Computed values

C5H5BrClN [Pca21] by r2SCAN+rVV10 shifted to the HSE06 gap => n (E ∥ a, λ = 589 nm) 1.79, n_b(589 nm) 1.73, n_c(589 nm) 2.07
GeOF₂ [P2₁] by r2SCAN+rVV10 shifted to the HSE06 gap => 589 nm refractive index along an indicatrix axis inclined at 16° to a 1.52, refractive index (589 nm, 16° from c) 1.54, n_b(589 nm) 1.55
KLi₆TaO₆ [R3̄m] by r2SCAN shifted to the HSE06 gap => ordinary-ray index of refraction at a wavelength of 589 nm 1.82, n_c(589 nm) 1.78
KTlSiSe₃ [C2/m] by r2SCAN+rVV10 shifted to the HSE06 gap => 589 nm refractive index along an indicatrix axis inclined at 19° to a 2.51, n_b(589 nm) 2.54, refractive index (589 nm, 52° from c) 2.75
KV₃O₈ [P2₁/m] by r2SCAN shifted to the HSE06 gap => refractive index (589 nm, 7° from c) 2.10, n_b(589 nm) 2.29, n (λ = 589 nm, E nearly ⊥ bc) 2.32
SrTl₂Po₂ [R3̄m] by r2SCAN shifted to the HSE06 gap with spin–orbit coupling => ordinary-ray index of refraction at a wavelength of 589 nm 4.21, n_c(589 nm) 4.06
TlNiF₆ [P1̄] by r2SCAN+U shifted to the HSE06 gap => index of refraction at 589 nm along a principal axis tilted 53° from b 1.70, 589 nm refractive index along an indicatrix axis inclined at 42° to a 1.83, refractive index (589 nm, 22° from c) 1.87
LuBr₂Cl [C2] by r2SCAN+rVV10 shifted to the HSE06 gap => n_c(589 nm) 1.86, refractive index along a* (λ = 589 nm) 1.89, n_b(589 nm) 1.90